DFT results

We ran WC on SrCa$_3$Pd$_4$P$_4$ [#25] (remark: doubtful: it includes the strain energy of another functional's geometry) and found that its mixing energy relative to CaPdP and SrPdP in the Pmc21 structure is 8.202 meV/atom.
When SrCaPd$_2$P$_2$ [#25] is calculated with MACE-MPA-0 (machine-learned potential) (remark: doubtful: the cell and its end members may not have kept one structure), the mixing energy relative to CaPdP and SrPdP in the Pmc21 structure is -0.822 meV/atom.
When Sr$_3$CaPd$_4$P$_4$ [#25] is calculated with DFT (LDA) (remark: doubtful: it includes the strain energy of another functional's geometry), the mixing energy relative to CaPdP and SrPdP in the Pmc21 structure is 8.313 meV/atom.